DFT results

When ordered WS1.5Se0.5 [Cm, monoclinic] is calculated with HSE06@PBE, the computed minimum direct band gap is 2.005 eV.
When ordered In0.5Ga0.5AlO3 [Cm, monoclinic] is calculated with rSCAN (remark: doubtful: it includes the strain energy of another functional's geometry), the enthalpy of formation is -2.63 eV/atom.
We ran DFT (LDA) on a free-standing 2D crystal of rhombohedral BN (1 layer) and found that its cleavage energy is 0.16 J/m2.
As measured, bulk AgAlS2 (chalcopyrite, I-42d) has a band gap of 3.13 eV. When the chalcopyrite AgAlS2(1 1 0) surface (6.0 Å film) is calculated with DFT-HSE06, the computed minimum direct band gap is 2.844 eV.
When a sheet of Zn2PI [R3m] (2 layers) is calculated with DFT (LDA) (remark: doubtful), the valence band maximum below the vacuum level is 4.67 eV.
We ran PET-OMAD-S (machine-learned potential) on the ordered Ta0.5Nb0.5P(1 1 0) surface [Pmm2, orthorhombic] (5.9 Å film) and found that its surface energy is 2.50 J/m2.
When molybdenum-site vanadium in ordered W0.5Mo0.5Se2 [P-6m2, hexagonal] (under -1.2% of biaxial strain in the (0001) plane, 1 in 4) is calculated with DFT (LDA) (remark: doubtful), the total spin magnetic moment of the cell is 0.003 Bohr magnetons and the maximum local spin moment is 0.001 Bohr magnetons.
We ran DFT (LDA) on Ba1 Se1 Te1 [Cc, monoclinic] and found that its computed maximum gap around the Fermi energy is 0.339 eV and its computed energy gap between occupied and unoccupied states is 0.339 eV.